r²SCAN+rVV10 run on otherwise clean silicon (001)-(2×1) surface, reaction H* + Br* → HBr(g) (recombinative desorption) at neighbouring atoms of two dimers in one row (Si-H and Ge-Br), 2.36 nm² cell (remark: not checked against measurements; a state with two lone dangling bonds may have a lower, spin-polarized form) finished: reaction energy with products at infinite separation = 2.35 eV
RPBE//rev-vdW-DF2 run on the reaction AlH2(CH3CH(CH3)O)* → AlH(CH3CH(CH3)O)* + H* on Al-terminated Al3Ti(110) (remark: this method puts whole depositions too far uphill) finished: reaction energy E_rxn, non-interacting separate adsorbates = 0.11 eV
optB88-vdW//r²SCAN+rVV10 run on bare Ru(0001), reaction Ru(dmbd)(CO)3 → Ru(dmbd)(CO)3* (between the inhibitors; Ru(dmbd)(CO)3 = tricarbonyl(2,3-dimethylbutadiene)ruthenium) at a full inhibitor layer of (dimethylamino)trimethylsilane (bound by SiMe3(NMe2) → SiC5H14N* + ½ H2; 1.9 per nm²), 1.57 nm² cell (remark: not checked against measurements; the inhibitors move aside, over an unknown barrier) finished: reaction energy to the adsorbed products, relative to the separated reactants = -2.26 eV
r²SCAN+rVV10//rev-vdW-DF2 run on *CH3CC → *CH2CC + *H over Mo(111) (remark: not checked against measurements) finished: reaction energy E_rxn, non-interacting separate adsorbates = -0.41 eV
r²SCAN+rVV10//rev-vdW-DF2 run on elementary step Rh(CH2CHCH2)(CO)* → Rh(CH2CHCH2)* + CO* on RhAl(110) with mixed Al/Rh termination (remark: this method puts whole depositions too far uphill) finished: reaction energy E_rxn, non-interacting separate adsorbates = 0.35 eV
optB88-vdW//rev-vdW-DF2 run on *CF2 → *CF + *F over W(110) (remark: not checked against measurements) finished: reaction energy E_rxn, non-interacting separate adsorbates = -2.48 eV
RPBE//rev-vdW-DF2 run on reaction Rh(Me-amd)(CO)* → Rh(Me-amd)* + CO* on Si-terminated MnP-type RhSi(011) (axes b < a < c), Me-amd: N,N'-dimethylacetamidinate (remark: this method puts whole depositions too far uphill) finished: reaction energy E_rxn, non-interacting separate adsorbates = 0.53 eV
RPBE//rev-vdW-DF2 run on Ta(NH2)F5* dissociation into TaF5* + NH2* on the nitrogen-terminated (10-11) surface of ε-TaN (remark: this method puts whole depositions too far uphill; a bond is so stretched that an adsorbate may be little more than its pieces) finished: reaction energy E_rxn, non-interacting separate adsorbates = -1.60 eV
optB88-vdW//rev-vdW-DF2 run on *CFO → *CF + *O over Ir(211) (remark: not checked against measurements) finished: reaction energy E_rxn, non-interacting separate adsorbates = -0.03 eV
optB88-vdW//r²SCAN+rVV10 run on model native oxide of Cu: Cu2O(100), bridging OH coverage 5.6 per nm², reaction O-H* + CoCp(CO)2 → O-Co(CO)2* + CpH (CoCp(CO)2 = dicarbonyl(cyclopentadienyl)cobalt), 1.43 nm² cell (remark: not checked against measurements; a structure isn't fully relaxed) finished: overall energy change of reaction from isolated reactants to isolated products = 0.89 eV, energy of desorption of the volatile product = 0.74 eV
r²SCAN on r²SCAN+rVV10 geometries run on borophosphosilicate glass (BPSG) with 3 B and 2 P atoms per 14 Si atoms (Si28B6P4O75 cell), reaction P=O + NH3 → P(NH2)-OH of one molecule with one P=O bond, at one 1.45 Å bond picked for a low transition state, with the attacked P bonded to O at 1.45, O at 1.56, O at 1.57 and O at 1.58 Å, and the double bond's O to P at 1.45 Å, the 2nd of 2 such (remark: the same calculation in r2SCAN+rVV10 missed its lab check on reaction energies; the glass is a bond-switching model) finished: product-state energy with the free molecule plus empty glass as the zero of energy (negative = more stable) = 0.56 eV
optB88-vdW//rev-vdW-DF2 run on SiI2CH3* decomposition to CH3* and SiI2* over the Si-terminated (210) facet of TiSi (lattice parameters ordered b < c < a) (remark: not checked against measurements; a bond is so stretched that an adsorbate may be little more than its pieces) finished: reaction energy E_rxn, non-interacting separate adsorbates = 0.64 eV
r²SCAN on r²SCAN+rVV10 geometries run on a-SiCN:H with 39 at.% H (modeled as Si36N22C28H54), reaction Si-CH3 + H2 → Si-H + CH4 of one molecule with one Si-CH3 bond, at one 1.87 Å bond picked as typical, with the attacked Si bonded to 2 N and 2 C, and the leaving C to 3 H and 1 Si at angles of 107°, 111° and 115° to the bond (remark: the same calculation in r2SCAN+rVV10 missed its lab check on reaction energies; the glass is a bond-switching model) finished: ΔEr (free gas + empty glass → reacted glass + free gaseous byproduct, < 0 if favorable) = -0.38 eV
optB88-vdW//rev-vdW-DF2 run on CH2NH2* → CH2NH* + H* on Al/Co-terminated CoAl(110) (remark: not checked against measurements) finished: reaction energy E_rxn, non-interacting separate adsorbates = -0.74 eV
r²SCAN+rVV10//rev-vdW-DF2 run on elementary step Nb(CH3)3Cl2* + SiI3* → Nb(CH3)3Cl* + SiClI3* on Si-terminated NbSi2(10-12) (remark: this method puts whole depositions too far uphill) finished: reaction energy E_rxn, non-interacting separate adsorbates = 0.63 eV
r²SCAN+rVV10 run on clean (100) surface of TiN, reaction [C5H7O2]* + HfCl4 → Cl* + [C5H7O2]HfCl3* at a full inhibitor layer of acetylacetone (enol) (bound by Hacac → C5H7O2* + ½ H2; 3.4 per nm²), 1.78 nm² cell (remark: not checked against measurements; other bonds change too) finished: reaction energy to the adsorbed products, relative to the separated reactants = 0.07 eV
HSE06-D3(BJ)//r²SCAN+rVV10 run on non-crystalline Si3N4 with 4.3 surface NH2 and 4.3 surface NH per square nanometer, reaction N-H* + MoCl5 → N-MoCl4* + HCl at a full inhibitor layer of dichlorodimethylsilane (bound by SiMe2Cl2 + H* → SiC2H6Cl* + HCl; 2.6 per nm²), 1.16 nm² cell (remark: not checked against measurements; its edge-sharing tetrahedra may be unusually reactive; one patch of a glass that a learned potential made; the slab has a lower form) finished: overall energy change of reaction from isolated reactants to isolated products = -0.54 eV
rev-vdW-DF2//r²SCAN+rVV10 run on Rh(111) surface, no adsorbates or surface termination groups, reaction C5H5* → C5H4* + H* (ligand's decomposition on a metal; following CpH → C5H5* + H), 0.99 nm² cell (remark: not checked against measurements; its electronic state is in doubt; r2SCAN+rVV10's magnetism here may be an artefact) finished: energy of the products relative to the reactants = 0.68 eV
rev-vdW-DF2 on r²SCAN+rVV10 geometries run on BSG dielectric containing four boron atoms per 15 silicon atoms (represented by Si30B8O72), reaction B-O + NH3 → B-NH2 + H-O of one molecule with one B-O bond, at one 1.37 Å bond picked for a low transition state, with the attacked B bonded to 3 O, and the leaving O to 1 B and 1 Si at an angle of 124° to the bond (remark: the same calculation in r2SCAN+rVV10 missed its lab check on reaction energies; the glass is a bond-switching model) finished: product-state energy with the free molecule plus empty glass as the zero of energy (negative = more stable) = -0.34 eV
HSE06-D3(BJ)//r²SCAN+rVV10 with a CCSD(T) cluster correction run on α-cristobalite SiO2(101) with a single-silanol surface concentration of 4.9 × 10¹⁴ cm⁻², reaction O-SiH2(NHtBu)* + H → O-SiH(NHtBu)* + H2 (hydrogen abstraction by a radical; following O-H* + SiH2(NHtBu)2 → O-SiH2(NHtBu)* + tBuNH2; the grafted Si is bonded to one O of the surface), 1.63 nm² cell (remark: not checked against measurements) finished: ΔE from infinitely separated reactants to infinitely separated products = -0.49 eV, energy change on going from infinitely separated reactants to surface-bound products, before any desorb = -0.55 eV, ΔE_des (gaseous product) = 0.06 eV
r²SCAN+rVV10//rev-vdW-DF2 run on elementary step CNH2(ads) → NH2(ads) + C(ads) on tetragonal WSi2(112) with Si termination (remark: not checked against measurements; the surface itself rearranges) finished: reaction energy E_rxn, non-interacting separate adsorbates = -0.57 eV
r²SCAN+rVV10 run on amorphous Al2O3 surface bearing 7.2 OH groups per nm², reaction [C4H7O2]* + Mo(CO)6 → [C4H7O2]Mo(CO)5* + CO at a full inhibitor layer of butanoic acid (bound by nPrCOOH + OH* → C4H7O2* + H2O; 4.5 per nm²), less one molecule per cell,, 1.11 nm² cell (remark: not checked against measurements; one patch of a glass that a learned potential made; the reference layer relaxed to a lower form; the slab has a lower form) finished: reaction energy to the adsorbed products, relative to the separated reactants = 0.35 eV, overall energy change of reaction from isolated reactants to isolated products = 0.43 eV
ωB97M-V//r²SCAN+rVV10 run on amorphous HfO2 surface bearing 6.7 OH groups per nm², reaction O-H* + Ru(EtCp)2 → O-Ru(EtCp)* + EtCpH (Ru(EtCp)2 = bis(ethylcyclopentadienyl)ruthenium) at a full inhibitor layer of acetylacetone (enol) (bound by Hacac + OH* → C5H7O2* + H2O; 3.3 per nm²), 1.19 nm² cell (remark: not checked against measurements; a surface atom is drawn up, over an unknown barrier; one patch of a glass that a learned potential made) finished: reaction energy to the adsorbed products, relative to the separated reactants = 3.63 eV, overall energy change of reaction from isolated reactants to isolated products = 4.42 eV
optB88-vdW//rev-vdW-DF2 run on reaction cyclo[CH2CHCHCHCHCH]* → C6H6* + H* on Si-terminated Mo3Si(110) (remark: not checked against measurements) finished: reaction energy E_rxn, non-interacting separate adsorbates = 0.24 eV